formula, space group, system, method, remark, result
"H-saturated Si(100)-2×1 (two H per dimer, one on each Si)", -, "band of the symmetric C-H stretch of CH2 bonded to C and Si (mixed with the symmetric C-H stretch of CH2 bonded to two C; one mode per cell) at the reacting site after the step Si-H* + Si(nPr)Cl3 → Si-Si(nPr)Cl2* + HCl, cell area 1.2 nm²", DFT (PBEsol), "not checked against measurements; the product may have lower forms; rough, from few k-points", "absolute IR intensity A per cell (E ∥ surface, both directions summed) 16 km/mol"
amorphous SiO2 surface at a coverage of 4.1 OH per nm², -, "C atom (in a molecule with no bond to the surface; bonded to 3 H and C) of intact adsorbed SiMe3(OEt), adsorbed at a surface density of 0.69 × 10¹⁴ per cm²", r2SCAN+rVV10, "one small patch, and a learned potential made the glass; the surface is metastable, as it has a lower form", r(C-H) 1.09 Å; C–C bond length 1.51 Å; vertical distance above the highest heavy atom of the adsorbate-free surface 1.2 Å
W(110) (clean surface), -, "Mo(CO)6 adsorbed on a full inhibitor layer of 2,2,6,6-tetramethyl-3,5-heptanedione (enol) (bound by Hthd → C11H19O2* + ½ H2; 1.3 per nm²), 1.48 nm² supercell", transition-state theory on rev-vdW-DF2//r2SCAN+rVV10, not checked against measurements; it binds more strongly between the inhibitors; its electronic state is in doubt; with estimated vibrations, log10 of the rate coefficient for molecular desorption in s⁻¹ at 150 °C 12.7
HCl adsorbed on monolayer MoS2 (freestanding), -, "coverage 0.72 × 10¹⁴ cm⁻², molecular state", r2SCAN+rVV10, not checked against measurements, ΔE_ads (negative means binding) -0.16 eV
amorphous Al2O3 with 7.2 OH per nm², -, "surface O atom (bonded to H and Al, and to Si of the adsorbate; 0.1 Å below the adsorbate-free surface's top heavy atom) beside intact adsorbed SiH2I2, coverage 0.90 per nm²", r2SCAN on r2SCAN+rVV10 geometries, "one small patch, and a learned potential made the glass; the surface is metastable, as it has a lower form; partly dissociated, with a bond stretched by over 18%; a bond of the surface opens", "ground-state q_Bader(O) -1.50 e; O Bader charge (core-hole state, incl. hole charge) -0.91 e"
"In-Ga-Zn oxide (amorphous, 4:1:1 metal atomic ratio)", -, "O atom (bonded to 3 In; 3.57 Å from the defect) at interstitial H (charge -1; as H on metal; nearest metals In at 1.8 Å, In at 1.9 Å, Zn at 3.1 Å, In at 3.3 Å and Ga at 3.3 Å)", HSE06 on r2SCAN geometries, such values missed their lab check; a learned potential made the glass; usually not the lowest form at this charge, ¹⁷O quadrupole coupling C_Q (eQV_zz/h) 5.31 MHz
"In-Ga-Zn oxide (amorphous, 3:1:2 metal atomic ratio)", -, "In atom (bonded to 6 O; 2.66 Å from the defect) at interstitial H (charge +1; as a hydroxyl; nearest metals Zn at 2.3 Å, Zn at 2.3 Å, Zn at 2.5 Å, In at 2.6 Å and In at 2.7 Å)", DFT (r2SCAN), "not checked against measurements; a learned potential made the glass; without the cell's charged background, about 0.2 eV higher per unit of positive charge; with the core hole its sign may differ", initial-state indium 1s core-electron binding energy minus its mean value in the film without defects -0.18 eV; initial-state ΔBE(In 1s) vs. the same atom without the defect 0.07 eV
GeAsSe, Pnna, ruthenium interstitial, r2SCAN+rVV10 with HSE06 band edges, a lower state may be missing; a further charge may be stable, maximum stable charge state 2 e
O interstitial in low-density amorphous InGaZnO4 (4.75 g/cm³), -, "at a site where it rests at charge 0 as a peroxide ion, with O bonded to Zn at 1.96 Å, Ga at 2.13 Å, and O bonded to Zn at 2.02 Å, In at 2.16 Å", hybrid DFT (HSE06), "a learned potential made the glass; not checked against measurements, and a related check on crystals missed; the RPA puts such levels lower in energy; one site in one model", charge-state transition level (0/-2) under the CBM 0.96 eV
Pt vacancy in a stack of amorphous HfO2 between Pt(111) electrodes, -, "interface 1, first electrode layer from the oxide, 1 oxygen and 9 platinum neighbours, N = 9.9×10¹³ cm⁻²", hybrid DFT (HSE06), one site in one model; run without spin; a hybrid's energy for a metal is a doubtful reference; not checked against measurements, formation energy at the electrode's Fermi level (against fcc Pt) 0.81 eV
isolated system of one neutral sodium atom and one neutral cesium atom, -, "lowest-energy state found, separate α and β spatial orbitals", scalar-relativistic r2SCAN, -, expectation value of the S² operator with the atoms 1.2 Å apart 0.00; expectation value of the S² operator with the atoms 1.3 Å apart 0.00; expectation value of the S² operator with the atoms 1.4 Å apart 0.00; expectation value of the S² operator with the atoms 1.5 Å apart 0.00; expectation value of the S² operator with the atoms 1.6 Å apart 0.00; expectation value of the S² operator with the atoms 1.8 Å apart 0.00
B in place of one Si atom 1.5 Å below the Si-terminated CoSi2(111) surface, -, -, BEEF-vdW on rescaled rev-vdW-DF2 geometries, the same calculation in rev-vdW-DF2 missed its lab check on pure metals; the thin clean slab is slightly more stable with its upper planes slid, E_form(B_Si) with respect to BH3(g) − 3/2 H2(g) and solid Si 0.55 eV